formula  space group  case  theory  remark  result
Cu2TiSe3  C2/m, No. 12  -  PET-OMat-S (machine-learned potential)  -  shear modulus (Hill average) 25.08 GPa; Young's modulus (Hill average) 64.16 GPa; Poisson's ratio (Hill average) 0.279; longitudinal speed of sound in a polycrystal 3.772 km/s; transverse speed of sound in a polycrystal 2.088 km/s; elastic Debye temperature 255.9 K
BiSbNb2O8  Cm, No. 8  -  DFT (LDA)  -  volume 13.0 Å³/atom
InGa2Sn  P4/mmm, No. 123  -  WC  -  formation energy 0.03 eV/atom
BeMg3S3Se  R3m, No. 160  -  PET-OMat-S (machine-learned potential)  without LO-TO splitting  highest zone-center phonon 590 cm-1
NaCaLaH6  P3  -  TASK  -  calculated band gap 4.55 eV
Be2ZnCdSe4  I-4  -  DFT-HSE06  -  calculated smallest direct gap 3.179 eV
YTiZr  P3m1, No. 156  -  rev-vdW-DF2  -  density of states within about 0.2 eV of the Fermi level 1.670 states/eV per atom; mean Fermi velocity 2.469 10⁵ m/s
PtAg5  P4/mmm, No. 123  -  DFT-PBEsol  -  resistivity at 300 K 2.8 μΩ cm
Zn3MoN4  I-42m, No. 121  -  DFT (LDA)  without LO-TO splitting  highest zone-center phonon 860 cm-1
WVS3Te  P3m1, No. 156  -  HSE06+D3(BJ)  -  formation energy -0.81 eV/atom
GeSi4C5  Imm2  -  DFT-r2SCAN  -  volume 10.6 Å³/atom
TaSb4  C2/c, No. 15  -  DFT-PBEsol  -  volume 27.4 Å³/atom
WAlO4  Cmmm  +2% biaxial strain in the (001) plane  r²SCAN-L  -  density of states within about 0.2 eV of the Fermi level 0.186 states/eV per atom; energy relative to the unstrained cell 11.73 meV/atom; mean in-plane stress, positive in tension 9.793 GPa
Rb5HBr3F  Cm, No. 8  -  DFT-r2SCAN  -  density 3.279 g/cm³; mean distance to the nearest neighbour 3.071 Å; lattice constant a 15.39 Å; lattice constant b 4.525 Å; lattice constant c 11.35 Å; β of the conventional cell 118.4 °
Cs2P2SO5  Imm2, No. 44  -  HSE06+BSE  -  binding energy of the lowest direct exciton 2.434 eV; energy of the lowest bright exciton 4.710 eV; refractive index at 589 nm with excitons 1.696
Cu3BiTe4  C2/m, No. 12  -  r²SCAN+SOC  -  density of states within about 0.2 eV of the Fermi level 0.397 states/eV per atom